Simulation summary

[HSE06] Pt8Sn (I4/mmm), (001) surface, 5.9 Å film: workfunction = 5.49 eV
[HISS] Ni3Sn2 (R-3m), (10-11) surface, 8.8 Å film: workfunction = 4.52 eV
[PBEsol] plutonium (001) surface (Fddd), 10.5 Å thick film: workfunction = 3.56 eV
[LDA] InAuZr (10-10) surface (P-62m), 18.7 Å thick film: workfunction = 3.83 eV
[PBEsol] PtRh4Ti5 (101) surface (P4/mmm), 11.4 Å thick film: workfunction = 4.09 eV
[HSEsol] Ag3TeS3 (001) surface (P21/m), 8.1 Å thick film: workfunction = 5.35 eV
[HSE06+D3(BJ)] Ta2BSe2 (R-3m), two-dimensional structure, number of layers: 2 (remark: doubtful): workfunction = 5.32 eV
[HISS] NiTaP (100) surface (Pnma), 12.1 Å thick film: workfunction = 5.17 eV
[r2SCAN+rVV10] Ni5Si2 (Cccm), (010) surface, 11.0 Å film: workfunction = 4.55 eV
[EV93] CuPt3Co2 (101) surface (P4/mmm), 10.4 Å thick film: workfunction = 4.08 eV
[r²SCAN] IrCaB (100) surface (C2/m), 10.4 Å thick film: workfunction = 4.08 eV
[HSE06] PtCo2Fe, slab cut parallel to the (100) plane, approx. thickness 7 Å, Cu instead of the outermost Fe: workfunction = 4.36 eV
[HSE06] AuPd2Ca4 (10-11) surface (R-3m), 12.7 Å thick film: workfunction = 2.72 eV
[r²SCAN] Ni2As (111) surface (Fm-3m), 6.2 Å thick film: workfunction = 4.59 eV
[PBEsol] AuPtNb (001) surface (Cmcm), 6.9 Å thick film: workfunction = 4.97 eV
[HSE06] Pd2PtCo3, slab cut parallel to the (100) plane, approximately 11 Å thick, indexed in the ordered unit cell, with Ni on the outermost Pd sites: workfunction = 4.03 eV
[r2SCAN+SOC] Ge2SbTe4 (C2/m), (110) surface, 11.6 Å film: workfunction = 4.61 eV
[r²SCAN] SnPdScLi (110) surface (F-43m), 9.1 Å thick film: workfunction = 2.78 eV
[PBEsol] CaRhCoP2 (I-4m2), (100) surface, 7.8 Å film: workfunction = 4.20 eV
[HSE06] GeP, Si substituting for P in a sheet, 1 in 24 (remark: doubtful: a missing or small moment may come from starting with too little spin, or none): workfunction = 5.56 eV
[HSE06] Rh5W (10-10) surface (P-62m), 4.1 Å thick film: workfunction = 3.90 eV
[HISS] LaRh2P2 (I4/mmm), (100) surface, 8.3 Å film: workfunction = 4.10 eV
[HSE06] Zr4Mg3, slab cut parallel to the (101) plane, slab thickness ca. 9 Å, Miller indices {771} in the underlying cubic lattice, Cd substitution at the outermost Mg positions: workfunction = 3.42 eV
[PBEsol] RhVAs, slab cut parallel to the (100) plane, ~12 Å thick (remark: doubtful): workfunction = 4.12 eV